r²SCAN gives YMgAl [P-62m] a bulk modulus of 60 GPa. r²SCAN predicts that La2Pd4InSi3 [P-4m2] has a plasma frequency of 4.27 eV, a rms Fermi velocity of 4.93 ×10⁵ m/s, a resistivity times mean free path of 14.5 ×10⁻¹⁶ Ω m², a lowest plasma frequency of 3.06 eV, a highest plasma frequency of 4.77 eV and a resistivity times mean free path along best axis of 11.5 ×10⁻¹⁶ Ω m². r²SCAN predicts that olivine Mg2GeO4 has a mean Bader charge (Mg) of 1.76 e, a mean Bader charge (Ge) of 2.39 e and a mean Bader charge (O) of -1.48 e. r2SCAN+rVV10 gives MgAs2Te4 [R-3m] a field gradient Vzz (Mg) of -0.22 ×10²¹ V/m², a field gradient's asymmetry (Mg) of 0.00, a quadrupole coupling size (Mg) of 1.07 MHz, a highest NQR line (Mg) of 0.322 MHz, a field gradient Vzz (As) of 0.31 ×10²¹ V/m² and a field gradient's asymmetry (As) of 0.00. r²SCAN gives ordered YPt2Ge1.5Si0.5 [P-4m2] a unscreened plasma energy of free electrons of 4.88 eV, a least unscreened plasma energy over polarisations of 3.74 eV, a lowest plasmon of 17.86 eV, a plasmonic quality −ε1/ε2 at 633 nm of 0.08, a sunlight absorbed by an opaque piece of 44 % and a daylight through a 10 nm film of 37 %. r²SCAN gives the 121Sb Mössbauer spectrum of Ca7Sb3N2 [Cmmm] a mean isomer shift against InSb of 1.14 mm/s. r²SCAN gives MgTaF6 [P-1] a nearest neighbours (Mg–F) of 1.98 Å and a nearest neighbours (Ta–F) of 1.98 Å. r²SCAN gives CaMn3Ge2 [P63/mmc] a colour CIELAB (L*) of 71, a colour CIELAB (a*) of -6, a colour CIELAB (b*) of 4 and a colour CIELAB (C*) of 7.